First-principles data

Formula; Symmetry; System; Functional; Remark; Result
Ru; No. 194; random substitution of ruthenium by chlorine, 3.1 per 100 lattice sites; PBEsol; -; Fermi-level DOS per atom 0.82 states/(eV atom)
AlH(CH3) on Al/Rh-terminated RhAl(110) in the presence of preadsorbed chlorine (5.9 × 10¹⁴ atoms/cm²); -; 1.01 nm² cell; RPBE//rev-vdW-DF2; the same calculation in rev-vdW-DF2 missed its lab check on clean surfaces; ΔEf vs. Al(s) and CH4(g) -0.79 eV